Calculated properties

Cu$_3$GaAl$_8$O$_{15}$ in Cm
functional: DFT (r2SCAN)
V/N: 9.7 Å^3/atom